{"formula": "SnSO₅", "sg": "Pnma", "case": "at the lattice parameters of TiSO₅", "xc": "PBE0", "calculated lowest direct bandgap [eV]": 3.305}